| crystal | symmetry | system | theory | remark | result |
|---|---|---|---|---|---|
| amorphous indium-gallium oxide (1:1 In:Ga) | - | In atom (neighbours O at 2.08, 2.08, 2.13, 2.19 and 2.23 Å; nearest metal Ga at 3.00 Å; 2.73 Å from the defect) at interstitial H (charge +1; as a hydroxyl; nearest metals Ga at 2.3 Å, Ga at 2.5 Å, In at 2.7 Å, In at 2.8 Å and Ga at 3.3 Å) | r²SCAN ΔSCF | not checked against measurements; a learned potential made the glass; includes a lasting rearrangement of the glass; without the cell's charged background, about 0.2 eV higher per unit of positive charge | indium 3d core-level binding energy minus its mean value in the film without defects 0.42 eV |
| amorphous indium-zinc oxide (5:1 In:Zn) | - | In atom (neighbours O at 2.16, 2.16, 2.17, 2.20 and 2.22 Å; H at 1.85 Å; nearest metal Zn at 3.08 Å; 1.85 Å from the defect) at interstitial H (charge -1; as H on metal; nearest metals In at 1.9 Å, In at 1.9 Å, In at 3.1 Å, In at 3.3 Å and Zn at 3.4 Å) | r²SCAN ΔSCF | not checked against measurements; a learned potential made the glass; usually not the lowest form at this charge; without the cell's charged background, about 0.2 eV higher per unit of positive charge | indium 3d core-level binding energy minus its mean value in the film without defects -0.34 eV |
| zinc-blende InP | F-43m | O on P's site next to O on P's site, charge 0, atom: In with 2 O at 2.69 to 2.70 Å and 2 P at 2.74 Å, 2.7 Å from the defect | PBEsol ΔSCF on r²SCAN geometries | such values missed their lab check, which had only other elements; one k-point can split like atoms by about 0.3 eV | change in indium 3d binding energy from its perfect-crystal value -0.31 eV |
| amorphous indium-gallium oxide (3:1 In:Ga) | - | In atom (with a share of the trapped electrons; neighbours O at 2.13, 2.17, 2.18 and 2.25 Å; nearest metal In at 3.07 Å; 1.74 Å from the defect) at an O vacancy (charge 0; the missing O was bonded to 4 In; nearest metals In at 1.7 Å, In at 2.2 Å, In at 2.4 Å, In at 2.8 Å and In at 3.3 Å) | LAK ΔSCF on r²SCAN geometries | not checked against measurements; a learned potential made the glass; it may ionize in a larger cell | indium 3d core-level binding energy minus its mean value in the film without defects -0.50 eV |